Relaxed structures from a DFT study of Ni on Zn's site in MgZn7Se8 (F-43m)

They can include metastable forms and reference structures, such as a clean host or a free molecule. Learned potentials proposed many of the starting structures, and made any amorphous part.

A periodic cell (Mg4NiSe32Zn27, net moment 2 μB), relaxed in r2SCAN:
64
Lattice="0 11.4043 0 -11.4043 0 0 0 0 11.4043" pbc="T T T"
Zn -8.557 2.846 0.01
Zn -0.011 5.701 0.004
Zn -5.703 11.392 0.004
Se -4.281 1.444 1.425
Se -1.435 4.282 1.429
Se -9.959 7.123 1.426
Se -4.229 7.177 1.432
Se -7.122 9.967 1.429
Se -1.452 9.952 1.446
Se -9.946 1.458 1.467
Se -7.154 4.251 1.451
Zn -2.841 0.015 2.835
Zn -2.859 5.724 2.849
Zn -11.388 8.562 2.835
Zn -8.542 0.001 2.854
Zn -11.402 2.862 2.855
Zn -5.701 2.879 2.87
Zn -8.525 5.702 2.872
Zn -5.682 8.545 2.852
Se -7.158 1.47 4.245
Se -9.931 4.245 4.247
Se -1.441 7.174 4.225
Se -4.23 9.963 4.225
Se -1.431 1.444 4.276
Se -4.296 4.348 4.295
Se -7.057 7.107 4.297
Se -9.959 9.973 4.275
Mg -5.693 0.006 5.691
Zn -8.57 2.829 5.722
Zn -2.871 2.879 5.701
Mg -11.398 5.71 5.691
Ni -5.749 5.654 5.744
Zn -8.525 8.534 5.7
Zn -2.862 8.542 5.679
Zn -0.014 11.389 5.697
Se -9.994 1.408 7.135
Se -7.15 4.254 7.15
Se -4.301 7.103 7.058
Se -7.15 9.95 7.15
Se -1.437 9.966 7.116
Se -4.248 1.472 7.154
Se -1.453 4.253 7.151
Se -9.933 7.157 7.152
Zn -2.862 -0.001 8.534
Zn -2.872 5.701 8.525
Zn -5.703 8.532 8.525
Zn 0 8.543 8.535
Zn -5.722 2.831 8.569
Zn -0.019 2.844 8.55
Zn -8.574 5.684 8.566
Zn -8.558 11.383 8.551
Se -1.472 1.454 9.94
Se -4.249 4.245 9.93
Se -7.158 7.154 9.929
Se -9.95 9.932 9.941
Se -7.141 1.41 9.986
Se -9.993 4.263 9.986
Se -1.429 7.124 9.955
Se -4.28 9.975 9.955
Mg -11.398 0.006 11.395
Zn -2.859 2.858 11.395
Mg -5.695 5.71 11.395
Zn -8.545 8.544 11.395
Zn -2.84 8.565 11.378

A periodic cell (Mg4NiSe32Zn27, charge +2), relaxed in r2SCAN:
64
Lattice="0 11.4043 0 -11.4043 0 0 0 0 11.4043" pbc="T T T"
Zn -8.58 2.825 0.004
Zn -0.024 5.674 0.004
Zn -5.73 11.383 0.002
Se -4.298 1.447 1.435
Se -7.159 4.244 1.438
Se -1.456 4.272 1.434
Se -9.959 7.107 1.435
Se -4.226 7.181 1.421
Se -7.137 9.954 1.43
Se -1.451 9.955 1.437
Se -9.954 1.456 1.479
Zn -2.842 0.012 2.822
Zn -2.86 5.747 2.837
Zn -5.657 8.559 2.828
Zn 0.001 8.555 2.821
Zn -5.744 2.872 2.865
Zn -0.017 2.851 2.859
Zn -8.53 5.661 2.863
Zn -8.567 11.385 2.855
Se -7.167 1.467 4.242
Se -9.932 4.241 4.247
Se -1.447 7.174 4.22
Se -4.227 9.965 4.215
Se -1.453 1.447 4.281
Se -4.341 4.415 4.329
Se -6.985 7.072 4.321
Se -9.965 9.946 4.279
Mg -5.692 -0.001 5.679
Zn -8.584 2.816 5.71
Zn -2.877 2.873 5.734
Ni -5.759 5.653 5.74
Mg -0.002 5.713 5.68
Zn -8.53 8.528 5.731
Zn -2.859 8.55 5.653
Zn -0.023 11.382 5.712
Se -4.343 7.064 6.987
Se -9.997 1.408 7.133
Se -7.103 4.297 7.099
Se -1.455 4.252 7.145
Se -9.93 7.144 7.149
Se -7.153 9.951 7.145
Se -1.451 9.953 7.119
Se -4.26 1.472 7.151
Zn -2.878 5.664 8.526
Zn -5.741 8.53 8.526
Zn -0.008 8.534 8.537
Zn -2.87 11.395 8.538
Zn -5.721 2.815 8.578
Zn -0.026 2.827 8.557
Zn -8.588 5.684 8.577
Zn -8.578 11.379 8.558
Se -1.486 1.45 9.936
Se -4.261 4.241 9.924
Se -7.163 7.144 9.923
Se -1.446 7.115 9.942
Se -9.955 9.918 9.936
Se -4.288 9.958 9.943
Se -7.15 1.405 9.981
Se -9.999 4.255 9.981
Mg -11.398 0.006 11.388
Zn -2.873 2.84 11.396
Mg -5.693 5.712 11.397
Zn -8.566 8.531 11.394
Zn -2.835 8.568 11.375

A periodic cell (Mg4NiSe32Zn27, charge +2, net moment 2 μB), relaxed in r2SCAN:
64
Lattice="0 11.4043 0 -11.4043 0 0 0 0 11.4043" pbc="T T T"
Zn -2.852 8.551 0.002
Se -4.28 1.431 1.429
Se -7.159 4.245 1.447
Se -1.443 4.282 1.435
Se -9.972 7.124 1.428
Se -1.454 9.95 1.446
Se -7.122 9.961 1.435
Se -9.936 1.467 1.46
Se -4.239 7.165 1.459
Zn -5.74 2.838 2.841
Zn -0.014 2.838 2.841
Zn -8.566 5.664 2.84
Zn -0.011 8.554 2.836
Zn -8.565 11.389 2.841
Zn -2.85 11.393 2.836
Zn -2.862 5.725 2.858
Zn -5.679 8.542 2.858
Se -7.164 1.452 4.233
Se -9.951 4.241 4.233
Se -1.455 7.167 4.237
Se -4.237 9.949 4.238
Se -1.438 1.432 4.278
Se -4.32 4.307 4.322
Se -7.097 7.084 4.322
Se -9.971 9.965 4.278
Mg -5.696 0.003 5.695
Zn -2.849 2.84 5.741
Zn -8.544 2.86 5.667
Mg -11.401 5.708 5.695
Ni -5.674 5.73 5.676
Zn -2.857 8.547 5.673
Zn -8.564 8.553 5.741
Zn -0.005 11.398 5.713
Se -9.956 1.447 7.114
Se -7.052 4.351 7.051
Se -4.317 7.087 7.093
Se -1.438 9.965 7.122
Se -4.236 1.454 7.168
Se -1.447 4.247 7.16
Se -9.95 7.168 7.168
Se -7.157 9.956 7.159
Zn -5.676 2.863 8.537
Zn -8.541 5.727 8.536
Zn -8.566 0.002 8.553
Zn -11.402 2.837 8.554
Zn -2.849 5.666 8.556
Zn -5.739 8.555 8.556
Zn -0.013 8.553 8.559
Zn -2.852 11.388 8.558
Se -1.46 1.459 9.936
Se -4.237 4.244 9.947
Se -7.161 7.167 9.946
Se -9.943 9.945 9.936
Se -7.12 1.447 9.951
Se -9.956 4.284 9.951
Se -1.435 7.125 9.97
Se -4.279 9.967 9.971
Mg -11.398 0.006 11.397
Zn -8.562 2.841 11.39
Zn -2.851 2.836 11.401
Mg -5.697 5.708 11.399
Zn -0.006 5.678 11.395
Zn -8.567 8.552 11.401
Zn -5.726 11.398 11.395

A periodic cell (Mg4NiSe32Zn27, charge +4), relaxed in r2SCAN with forces of up to 0.10 eV/Å left:
64
Lattice="0 11.4043 0 -11.4043 0 0 0 0 11.4043" pbc="T T T"
Zn -2.853 2.832 0.009
Se -4.283 1.422 1.426
Se -7.161 4.245 1.445
Se -1.46 4.281 1.448
Se -9.984 7.126 1.428
Se -7.131 9.951 1.435
Se -9.945 1.467 1.456
Se -4.247 7.156 1.464
Se -1.469 9.934 1.45
Zn -5.756 2.818 2.826
Zn -0.023 2.832 2.841
Zn -8.582 5.656 2.827
Zn -5.671 8.547 2.845
Zn -0.027 8.544 2.841
Zn -8.577 11.388 2.834
Zn -2.862 11.382 2.832
Zn -2.872 5.736 2.862
Se -7.168 1.446 4.226
Se -9.95 4.234 4.226
Se -1.473 7.152 4.249
Se -4.252 9.935 4.242
Se -1.448 1.419 4.263
Se -9.985 9.963 4.263
Se -4.379 4.309 4.377
Se -7.088 7.042 4.366
Zn -8.569 2.828 5.645
Mg -5.702 0.001 5.691
Zn -2.836 2.815 5.747
Mg -11.4 5.698 5.689
Ni -5.677 5.735 5.675
Zn -8.588 8.574 5.746
Zn -2.857 8.555 5.66
Zn -0.022 11.386 5.713
Se -7.016 4.368 6.981
Se -9.969 1.439 7.116
Se -1.458 4.244 7.146
Se -4.355 7.052 7.062
Se -7.161 9.95 7.149
Se -1.449 9.953 7.121
Se -4.234 1.445 7.156
Se -9.951 7.163 7.15
Zn -8.556 5.753 8.543
Zn -5.648 2.833 8.551
Zn -0.018 2.83 8.555
Zn -2.839 5.658 8.559
Zn -0.019 8.54 8.557
Zn -5.746 8.571 8.561
Zn -8.579 11.391 8.556
Zn -2.851 11.382 8.566
Se -7.135 1.447 9.938
Se -1.471 1.458 9.936
Se -4.235 4.241 9.934
Se -9.961 4.277 9.936
Se -7.157 7.166 9.934
Se -9.954 9.933 9.929
Se -1.444 7.124 9.967
Se -4.281 9.965 9.968
Zn -8.574 2.838 11.39
Mg -5.697 5.703 11.394
Zn -0.017 5.673 11.401
Zn -8.578 8.548 11.399
Zn -2.859 8.549 11.399
Zn -5.734 11.395 11.394
Mg -0.003 11.402 11.399

A periodic cell (Mg4NiSe32Zn27, charge +4, net moment 2 μB), relaxed in r2SCAN:
64
Lattice="0 11.4043 0 -11.4043 0 0 0 0 11.4043" pbc="T T T"
Zn -2.851 2.834 0.002
Zn -0.012 5.685 0.005
Zn -8.57 8.553 0.001
Zn -2.846 8.556 0.009
Zn -5.719 11.392 0.006
Se -4.276 1.435 1.431
Se -7.158 4.246 1.445
Se -1.441 4.28 1.437
Se -9.969 7.128 1.431
Se -7.125 9.963 1.437
Se -9.936 1.468 1.456
Se -4.229 7.175 1.462
Se -1.448 9.955 1.45
Zn -5.738 2.841 2.843
Zn -0.009 2.832 2.841
Zn -8.563 5.666 2.842
Zn -0.017 8.551 2.842
Zn -8.572 11.394 2.841
Zn -2.853 11.387 2.841
Zn -2.863 5.72 2.86
Zn -5.684 8.541 2.86
Se -7.167 1.457 4.225
Se -9.947 4.237 4.225
Se -1.457 7.172 4.234
Se -4.232 9.947 4.234
Se -1.434 1.433 4.273
Se -4.314 4.313 4.325
Se -7.091 7.09 4.324
Se -9.971 9.969 4.273
Mg -5.7 0.004 5.691
Zn -2.841 2.836 5.742
Zn -8.551 2.853 5.665
Mg -11.4 5.703 5.691
Ni -5.687 5.717 5.666
Zn -2.864 8.54 5.676
Zn -8.567 8.562 5.741
Zn -0.017 11.387 5.714
Se -9.958 1.446 7.114
Se -7.052 4.351 7.054
Se -4.33 7.074 7.071
Se -1.439 9.964 7.123
Se -4.228 1.457 7.161
Se -1.448 4.25 7.156
Se -9.946 7.175 7.16
Se -7.153 9.955 7.155
Zn -5.667 2.851 8.544
Zn -8.551 5.736 8.544
Zn -0.01 2.84 8.556
Zn -2.847 5.67 8.557
Zn -0.012 8.546 8.563
Zn -5.734 8.557 8.557
Zn -8.563 11.394 8.555
Zn -2.857 11.389 8.564
Se -1.463 1.464 9.93
Se -4.227 4.242 9.942
Se -7.162 7.176 9.941
Se -9.939 9.941 9.929
Se -7.117 1.445 9.951
Se -9.958 4.287 9.95
Se -1.435 7.126 9.97
Se -4.278 9.968 9.971
Mg -11.397 0.007 11.392
Zn -8.563 2.84 11.399
Mg -5.698 5.706 11.398

A periodic cell (Mg4NiSe32Zn27, charge -2), relaxed in r2SCAN:
64
Lattice="0 11.4043 0 -11.4043 0 0 0 0 11.4043" pbc="T T T"
Zn -0.008 5.678 -0.001
Zn -2.874 8.531 0.015
Zn -5.726 11.395 -0.001
Se -4.276 1.413 1.416
Se -1.43 4.26 1.424
Se -9.992 7.127 1.418
Se -7.145 9.975 1.422
Se -9.936 1.47 1.451
Se -7.151 4.25 1.469
Se -4.252 7.152 1.479
Se -1.461 9.942 1.455
Zn -8.548 0.009 2.864
Zn -11.396 2.858 2.866
Zn -5.637 2.9 2.896
Zn -2.904 5.637 2.9
Zn -8.504 5.762 2.894
Zn -5.766 8.505 2.898
Zn -0.021 8.531 2.866
Zn -2.873 11.382 2.865
Se -7.153 1.475 4.235
Se -9.927 4.249 4.238
Se -1.479 7.151 4.248
Se -4.252 9.925 4.249
Se -1.421 1.412 4.269
Se -7.055 7.055 4.348
Se -9.992 9.984 4.269
Se -4.352 4.35 4.351
Zn -2.895 2.9 5.633
Zn -8.507 8.511 5.634
Mg -5.699 0.007 5.697
Mg -11.398 5.704 5.697
Ni -5.71 5.696 5.699
Zn -0.011 11.393 5.723
Zn -8.495 2.902 5.752
Zn -2.901 8.502 5.76
Se -7.044 4.36 7.041
Se -4.352 7.051 7.047
Se -9.972 1.429 7.12
Se -4.238 1.477 7.148
Se -1.47 4.25 7.147
Se -9.929 7.167 7.148
Se -7.153 9.933 7.147
Se -1.431 9.973 7.143
Zn -2.874 0.006 8.543
Zn -5.75 2.907 8.494
Zn -0.002 2.869 8.528
Zn -8.502 5.652 8.492
Zn -2.897 5.76 8.497
Zn -11.396 8.532 8.544
Zn -5.643 8.506 8.496
Zn -8.533 11.399 8.53
Se -1.455 1.464 9.932
Se -4.239 4.252 9.926
Se -7.153 7.163 9.923
Se -9.938 9.947 9.934
Se -7.123 1.433 9.966
Se -9.972 4.279 9.965
Se -1.424 7.129 9.984
Se -4.276 9.979 9.984
Mg -11.401 0.002 11.4
Zn -8.531 2.872 11.4
Zn -2.87 2.853 11.391
Mg -5.699 5.705 11.397
Zn -8.549 8.53 11.391

A periodic cell (Mg4NiSe32Zn27, charge -1, net moment 1 μB), relaxed in r2SCAN with forces of up to 0.14 eV/Å left:
64
Lattice="0 11.4043 0 -11.4043 0 0 0 0 11.4043" pbc="T T T"
Zn -8.537 2.865 0.004
Se -4.275 1.435 1.421
Se -1.422 4.275 1.419
Se -9.969 7.129 1.419
Se -7.128 9.982 1.418
Se -9.937 1.467 1.456
Se -7.149 4.255 1.466
Se -4.239 7.165 1.46
Se -1.457 9.946 1.45
Zn -8.54 0.011 2.856
Zn -2.856 -0.001 2.852
Zn -11.392 2.864 2.858
Zn -5.66 2.894 2.888
Zn -8.512 5.743 2.887
Zn -2.874 5.674 2.872
Zn -5.73 8.531 2.871
Zn 0 8.547 2.852
Se -7.156 1.479 4.242
Se -9.924 4.248 4.243
Se -1.461 7.164 4.236
Se -4.24 9.942 4.236
Se -1.411 1.422 4.264
Se -4.264 4.308 4.319
Se -7.098 7.141 4.316
Se -9.982 9.993 4.263
Mg -5.695 0.008 5.691
Zn -8.521 2.881 5.745
Zn -2.861 2.867 5.673
Mg -11.396 5.708 5.692
Ni -5.743 5.664 5.679
Zn -8.538 8.543 5.672
Zn -2.888 8.515 5.723
Zn -0.006 11.398 5.705
Se -9.975 1.426 7.124
Se -7.094 4.31 7.129
Se -1.458 4.253 7.148
Se -4.332 7.068 7.062
Se -7.149 9.944 7.146
Se -1.433 9.969 7.121
Se -4.242 1.47 7.152
Se -9.933 7.162 7.151
Zn -2.863 0.005 8.533
Zn -5.733 2.864 8.533
Zn -0.005 2.863 8.536
Zn -8.542 5.67 8.532
Zn -2.885 5.728 8.509
Zn -11.396 8.541 8.534
Zn -5.675 8.516 8.507
Zn -8.536 11.395 8.535
Se -1.459 1.462 9.932
Se -4.244 4.247 9.928
Se -7.155 7.158 9.926
Se -9.939 9.944 9.933
Se -7.129 1.42 9.98
Se -9.983 4.273 9.981
Se -1.427 7.13 9.962
Se -4.275 9.974 9.961
Mg -11.398 0.005 11.397
Zn -2.858 2.861 11.392
Mg -5.695 5.708 11.397
Zn -0.006 5.7 11.4
Zn -8.54 8.543 11.39
Zn -2.858 8.545 11.399
Zn -5.702 11.397 11.4

A periodic cell (Mg4NiSe32Zn27, charge +1, net moment 3 μB), relaxed in r2SCAN:
64
Lattice="0 11.4043 0 -11.4043 0 0 0 0 11.4043" pbc="T T T"
Zn -2.847 2.84 0
Zn -8.564 8.557 0
Zn -2.85 8.553 0.004
Se -4.281 1.431 1.43
Se -7.16 4.244 1.443
Se -1.441 4.283 1.433
Se -9.972 7.123 1.43
Se -1.454 9.949 1.448
Se -7.121 9.963 1.433
Se -9.939 1.465 1.454
Se -4.243 7.161 1.456
Zn -5.741 2.84 2.842
Zn -0.012 2.839 2.84
Zn -8.563 5.663 2.842
Zn -0.01 8.553 2.842
Zn -8.565 11.391 2.839
Zn -2.85 11.393 2.842
Zn -2.864 5.721 2.859
Zn -5.683 8.541 2.858
Se -7.167 1.449 4.234
Se -9.954 4.237 4.234
Se -1.459 7.161 4.24
Se -4.243 9.945 4.24
Se -1.44 1.432 4.277
Se -4.322 4.301 4.317
Se -7.103 7.082 4.317
Se -9.972 9.964 4.277
Mg -5.697 0.004 5.694
Zn 0.001 0 5.71
Zn -2.851 2.842 5.74
Zn -8.542 2.862 5.672
Mg -11.4 5.707 5.694
Ni -5.674 5.73 5.676
Zn -2.859 8.545 5.678
Zn -8.561 8.552 5.74
Se -9.958 1.446 7.113
Se -7.057 4.347 7.053
Se -4.317 7.087 7.101
Se -1.437 9.967 7.118
Se -4.242 1.451 7.165
Se -1.448 4.246 7.156
Se -9.953 7.162 7.165
Se -7.158 9.955 7.155
Zn -5.679 2.863 8.539
Zn -8.541 5.724 8.538
Zn -8.559 0.007 8.551
Zn -11.397 2.844 8.551
Zn -2.847 5.665 8.558
Zn -5.739 8.557 8.558
Zn -0.009 8.558 8.558
Zn -2.846 11.395 8.559
Se -1.457 1.462 9.936
Se -4.24 4.24 9.948
Se -7.165 7.163 9.948
Se -9.942 9.947 9.936
Se -7.121 1.444 9.952
Se -9.96 4.283 9.952
Se -1.435 7.125 9.968
Se -4.279 9.968 9.969
Mg -11.398 0.006 11.397
Zn -5.718 0 11.396
Zn -8.559 2.845 11.388
Mg -5.697 5.707 11.398
Zn 0.001 5.685 11.396

A periodic cell (Mg4NiSe32Zn27, atomic moments summing to 1.8 μB), relaxed in r2SCAN:
64
Lattice="0 11.4043 0 -11.4043 0 0 0 0 11.4043" pbc="T T T"
Mg -11.393 0.029 0.011
Zn -5.701 0.011 0.004
Zn -8.555 2.88 0.008
Zn -2.824 2.85 0.021
Zn -11.386 5.7 0.003
Zn -2.839 8.56 0.01
Se -4.262 1.427 1.43
Se -7.134 4.262 1.442
Se -1.354 4.255 1.447
Se -9.965 7.146 1.412
Se -7.134 9.998 1.427
Se -9.967 1.531 1.48
Se -4.223 7.159 1.464
Se -1.449 9.962 1.459
Zn -5.691 2.864 2.838
Zn -8.56 5.689 2.827
Zn -11.399 8.56 2.841
Zn -8.574 0.029 2.852
Ni -0.05 2.8 2.895
Zn -2.824 5.68 2.852
Zn -5.721 8.536 2.85
Zn -2.867 11.381 2.869
Se -7.149 1.47 4.231
Se -9.972 4.216 4.172
Se -1.449 7.168 4.234
Se -4.258 9.924 4.248
Se -1.452 1.404 4.301
Se -4.262 4.272 4.276
Se -7.145 7.117 4.27
Se -9.985 9.992 4.27
Mg -5.704 0.003 5.698
Zn -8.574 2.849 5.673
Zn -2.868 2.834 5.729
Mg -11.393 5.69 5.673
Zn -5.701 5.698 5.69
Zn -2.855 8.536 5.703
Zn -8.56 8.563 5.692
Zn -0.019 11.388 5.719
Se -9.984 1.432 7.116
Se -1.45 4.245 7.147
Se -7.135 4.275 7.106
Se -4.279 7.12 7.129
Se -9.95 7.167 7.143
Se -1.439 9.967 7.138
Se -4.258 1.452 7.182
Se -7.166 9.951 7.154
Zn -8.559 0.008 8.545
Zn -11.399 2.861 8.547
Zn -8.551 5.714 8.53
Zn -2.84 5.694 8.548
Zn -5.707 8.559 8.547
Zn -5.72 2.854 8.568
Zn -0.004 8.544 8.562
Zn -2.855 11.401 8.569
Se -1.45 1.468 9.938
Se -4.224 4.238 9.948
Se -7.163 7.17 9.935
Se -9.949 9.962 9.94
Se -7.142 1.432 9.988
Se -9.965 4.292 9.958
Se -1.423 7.121 9.986
Se -4.279 9.976 9.986
Mg -5.682 5.72 11.387
Zn -8.551 8.573 11.393

A periodic cell (Mg4NiSe32Zn27, charge +2), relaxed in r2SCAN:
64
Lattice="0 11.4043 0 -11.4043 0 0 0 0 11.4043" pbc="T T T"
Mg -0.018 0.041 0.029
Zn -2.83 2.808 0.011
Zn -2.855 8.558 0.022
Zn -5.719 11.401 0.017
Se -4.266 1.429 1.436
Se -7.137 4.268 1.434
Se -9.96 7.147 1.407
Se -7.16 10 1.434
Se -9.989 1.617 1.531
Se -1.295 4.223 1.475
Se -4.219 7.148 1.477
Se -1.452 9.961 1.47
Zn -5.699 2.877 2.826
Zn -8.549 5.703 2.805
Zn -11.397 8.545 2.828
Zn -8.577 0.022 2.89
Ni -0.058 2.805 2.889
Zn -2.828 5.687 2.893
Zn -5.726 8.535 2.87
Zn -2.879 11.371 2.862
Se -9.991 4.161 4.09
Se -7.154 1.482 4.222
Se -1.404 1.461 4.248
Se -1.449 7.176 4.235
Se -4.267 4.267 4.273
Se -7.161 7.113 4.281
Se -4.257 9.926 4.251
Se -10 9.992 4.265
Mg -5.708 0.001 5.701
Zn -8.575 2.811 5.685
Zn -2.882 2.844 5.739
Zn -5.721 5.688 5.704
Mg -0.017 5.671 5.662
Zn -2.874 8.53 5.718
Zn -8.578 8.557 5.714
Zn -0.015 11.377 5.733
Se -9.998 1.437 7.119
Se -1.455 4.235 7.149
Se -7.158 4.269 7.108
Se -4.296 7.111 7.134
Se -9.972 7.155 7.137
Se -1.449 9.97 7.136
Se -4.259 1.452 7.182
Se -7.178 9.953 7.153
Zn -8.559 5.732 8.531
Zn -5.725 8.558 8.549
Zn -5.726 2.832 8.572
Zn -11.398 2.876 8.56
Zn -2.858 5.684 8.551
Zn -0.031 8.54 8.566
Zn -8.577 11.389 8.551
Zn -2.875 11.387 8.575
Se -1.45 1.467 9.929
Se -7.169 7.174 9.935
Se -7.158 1.419 9.993
Se -4.221 4.226 9.959
Se -9.958 4.296 9.956
Se -1.438 7.11 9.999
Se -9.973 9.969 9.953
Se -4.295 9.972 9.997
Zn -8.544 2.898 11.395
Zn -11.36 5.709 11.394
Mg -5.684 5.725 11.383
Zn -8.562 8.575 11.377

A periodic cell (Mg4NiSe32Zn27, charge +2, atomic moments summing to 1.7 μB), relaxed in r2SCAN:
64
Lattice="0 11.4043 0 -11.4043 0 0 0 0 11.4043" pbc="T T T"
Mg -0.009 0.007 0
Zn -8.56 2.88 0.003
Zn -11.391 5.69 0.008
Se -4.285 1.424 1.419
Se -9.979 7.134 1.424
Se -7.142 9.98 1.427
Se -9.974 1.506 1.523
Se -1.407 4.237 1.469
Se -7.153 4.252 1.455
Se -4.229 7.164 1.468
Se -1.449 9.944 1.451
Zn -2.839 0.002 2.814
Ni -11.392 2.882 2.825
Zn -5.701 2.859 2.841
Zn -8.558 5.701 2.82
Zn -0.01 8.546 2.845
Zn -2.867 5.713 2.893
Zn -5.701 8.554 2.869
Zn -8.546 11.386 2.892
Se -7.149 1.468 4.237
Se -1.355 1.5 4.204
Se -9.975 4.186 4.199
Se -1.456 7.173 4.245
Se -4.217 9.967 4.231
Se -4.286 4.284 4.282
Se -7.144 7.121 4.275
Se -9.977 9.966 4.276
Zn -11.379 0.01 5.687
Mg -5.689 0.001 5.703
Zn -8.547 2.812 5.715
Zn -2.837 2.884 5.693
Zn -5.72 5.705 5.715
Mg -0.01 5.703 5.696
Zn -8.557 8.543 5.723
Zn -2.859 8.56 5.705
Se -9.977 1.43 7.138
Se -4.213 1.475 7.143
Se -7.141 4.276 7.129
Se -4.275 7.135 7.127
Se -1.417 10.004 7.104
Se -1.45 4.254 7.163
Se -9.952 7.159 7.162
Se -7.157 9.951 7.157
Zn -5.702 2.83 8.549
Zn -0.019 8.555 8.548
Zn -2.856 11.399 8.544
Zn -0.01 2.855 8.553
Zn -8.563 5.711 8.558
Zn -2.857 5.701 8.55
Zn -5.715 8.55 8.551
Zn -8.558 11.382 8.556
Se -1.455 1.461 9.936
Se -4.232 4.238 9.944
Se -7.162 7.165 9.941
Se -9.954 9.949 9.947
Se -7.146 1.431 9.989
Se -9.981 4.279 9.977
Se -1.421 7.117 9.99
Se -4.274 9.98 9.972
Zn -2.868 2.81 11.389
Mg -5.695 5.71 11.396
Zn -8.563 8.547 11.386
Zn -2.856 8.55 11.4
Zn -5.721 11.386 11.394

A periodic cell (Mg4NiSe32Zn27, charge +4), relaxed in r2SCAN:
64
Lattice="0 11.4043 0 -11.4043 0 0 0 0 11.4043" pbc="T T T"
Mg -0.013 0.023 0.012
Zn -8.564 2.892 0.021
Zn -11.38 5.682 0.028
Se -4.291 1.427 1.412
Se -9.981 7.14 1.431
Se -1.455 9.949 1.439
Se -7.143 9.982 1.413
Se -7.157 4.247 1.472
Se -1.387 4.191 1.549
Se -4.228 7.171 1.459
Se -10.002 1.536 1.605
Zn -5.701 2.848 2.845
Zn -8.517 5.75 2.811
Zn -0.028 8.553 2.834
Zn -2.888 11.366 2.781
Ni -11.381 2.892 2.881
Zn -2.887 5.726 2.903
Zn -5.707 8.553 2.863
Zn -8.528 11.37 2.903
Se -1.367 1.499 4.099
Se -9.942 4.185 4.131
Se -7.148 1.463 4.229
Se -1.465 7.18 4.232
Se -4.224 9.956 4.232
Se -4.296 4.287 4.271
Se -7.135 7.142 4.287
Se -9.984 9.967 4.257
Zn -11.365 0.005 5.679
Zn -8.516 2.81 5.715
Zn -2.858 2.89 5.685
Zn -5.713 5.716 5.734
Mg -0.009 5.708 5.673
Zn -8.563 8.564 5.735
Zn -2.86 8.558 5.712
Mg -5.689 11.402 5.71
Se -9.983 1.447 7.111
Se -4.211 1.475 7.142
Se -7.141 4.29 7.136
Se -1.452 4.253 7.132
Se -4.275 7.146 7.139
Se -1.424 10.021 7.095
Se -9.954 7.165 7.156
Se -7.163 9.958 7.167
Zn -0.023 2.861 8.539
Zn -2.852 0.009 8.556
Zn -5.694 2.84 8.567
Zn -8.569 5.726 8.566
Zn -2.838 5.709 8.553
Zn -5.718 8.561 8.567
Zn -0.016 8.565 8.555
Zn -8.561 11.402 8.559
Se -1.449 1.481 9.941
Se -4.213 4.249 9.949
Se -7.166 7.17 9.944
Se -9.953 9.967 9.947
Se -7.157 1.441 10.002
Se -9.988 4.273 9.987
Se -1.409 7.112 10.004
Se -4.27 9.99 9.972
Zn -2.866 2.809 11.402
Mg -5.697 5.709 11.395
Zn -2.856 8.549 11.392
Zn -8.571 8.554 11.375
Zn -5.724 11.385 11.386

A periodic cell (Mg4NiSe32Zn27, charge +4, atomic moments summing to 1.7 μB), relaxed in r2SCAN:
64
Lattice="0 11.4043 0 -11.4043 0 0 0 0 11.4043" pbc="T T T"
Mg 0 0.015 0.004
Zn -8.559 2.885 0.005
Zn 0.001 5.693 0.006
Zn -2.861 8.557 -0.001
Se -4.281 1.425 1.416
Se -9.976 7.135 1.422
Se -1.451 9.949 1.447
Se -7.14 9.977 1.424
Se -9.967 1.52 1.533
Se -1.409 4.245 1.465
Se -7.142 4.253 1.453
Se -4.223 7.174 1.469
Zn -5.706 2.85 2.844
Ni -0.002 2.877 2.815
Zn -8.562 5.694 2.817
Zn -0.024 8.549 2.844
Zn -2.849 11.403 2.817
Zn -2.87 5.719 2.893
Zn -5.714 8.543 2.87
Zn -8.538 11.383 2.891
Se -7.15 1.469 4.235
Se -1.351 1.498 4.209
Se -9.978 4.167 4.177
Se -1.453 7.173 4.243
Se -4.215 9.96 4.225
Se -4.284 4.285 4.276
Se -7.146 7.115 4.273
Se -9.97 9.965 4.269
Mg -5.692 0.001 5.702
Zn -8.541 2.815 5.719
Zn -2.851 2.886 5.703
Mg -11.402 5.697 5.688
Zn -5.724 5.7 5.722
Zn -8.56 8.539 5.73
Zn -2.86 8.552 5.702
Zn -11.374 11.401 5.701
Se -9.968 1.433 7.139
Se -4.213 1.478 7.148
Se -7.139 4.277 7.13
Se -4.275 7.138 7.123
Se -1.417 10 7.105
Se -1.45 4.26 7.16
Se -9.948 7.161 7.162
Se -7.157 9.951 7.156
Zn -2.859 11.4 8.55
Zn -5.709 2.833 8.56
Zn -0.026 2.852 8.552
Zn -8.561 5.72 8.562
Zn -2.863 5.706 8.551
Zn -5.716 8.553 8.553
Zn -0.009 8.553 8.552
Zn -8.557 11.377 8.567
Se -1.456 1.462 9.933
Se -4.223 4.238 9.936
Se -7.154 7.169 9.939
Se -9.949 9.948 9.946
Se -7.143 1.431 9.993
Se -9.977 4.281 9.972
Se -1.423 7.122 9.988
Se -4.274 9.983 9.97
Zn -2.867 2.814 11.389
Mg -5.688 5.71 11.395
Zn -8.566 8.542 11.382
Zn -5.721 11.382 11.402
